Simulation summary

Within PBEsol, SnGe4SeTe4 [R3m] (+1.5% uniaxial strain along [0001]) is found to have a mean strain normal to the load axis of -0.343 %.
Within PBE, ScInN2 [R-3m] (-1.2% uniaxial strain along [1-100]) is found to have a mean strain normal to the load axis of 0.293 %.
Within PBEsol, W2MoCrN4 [P-3m1] (-0.75% uniaxial strain along [11-20]) (remark: doubtful) is found to have a mean strain normal to the load axis of 0.174 %.
Within PBEsol, AuCu6 [R-3m] (-1.5% uniaxial strain along [0001]) (remark: doubtful) is found to have a mean strain normal to the load axis of 0.551 %.
NbW3S7Se [P3m1] (-1% uniaxial strain along [1-100]) was studied in PBE+D3(BJ), where its mean strain normal to the load axis equals 0.166 %.
wurtzite CuI [P63mc] (+0.8% uniaxial strain along [0001]) was studied in PBE, where its mean strain normal to the load axis equals -0.206 %.
Within PBE+D3(BJ), W3MoS4Se4 [P3m1] (+2.4% uniaxial strain along [1-100]) is found to have a mean strain normal to the load axis of -0.397 %.
Within PBE, Pt3Cu [Pmmm] (-1.2% uniaxial strain along [001]) (remark: doubtful) is found to have a mean strain normal to the load axis of 0.416 %.
Within PBE, Sc2InGaO6 [P-3m1] (-0.75% uniaxial strain along [0001]) is found to have a mean strain normal to the load axis of 0.137 %.
Within PBE, AgIn2 [R3m] (-0.75% uniaxial strain along [11-20]) is found to have a mean strain normal to the load axis of 0.355 %.
Ti4CoAlN2 [P-6m2] (+3% uniaxial strain along [0001]) was studied in r2SCAN, where its mean strain normal to the load axis equals -0.626 %.
AgCuAl [P3m1] (+1.2% uniaxial strain along [0001]) was studied in PBEsol, where its mean strain normal to the load axis equals -0.343 %.